Task: estimate the B3LYP-D4/C-PCM with 12 explicit outer waters result for the monocation [Al(HO2)2(H2O)4]⁺ in water solution (octahedral, singlet, ligand bound by 2 O, protonated at O ×2; ligand, in any protonation state: peroxide).
Answer: average distance between Al and the ligand's coordinating O 1.897 Å, mean Al–O(water) bond distance 1.936 Å, number of solute–outer water hydrogen bonds with the solute as donor 9 and no. of H-bonds accepted from outer H₂O 5

Q: What does r2SCAN+rVV10 give for the reaction C4H9S* → C4H8 + SH* at a full inhibitor layer of butanethiol (bound by BuSH + NH2* → C4H9S* + NH3; 3.4 per nm²) on Si(100)-(2×1):NH2,H (one pair per dimer, NH2 confined to one side of the dimer row) (1.18 nm² cell)?
A: The H–S separation at the saddle point for the bond that forms is 1.92 Å, the d_TS(S–C) of the bond cleaved in the reaction is 2.78 Å, the d_TS(C–H) of the bond cleaved in the reaction is 1.26 Å, the lower limit of the transition-state imaginary frequency is 1227 1/cm and the zero-point energy correction to the activation energy is -0.24 eV.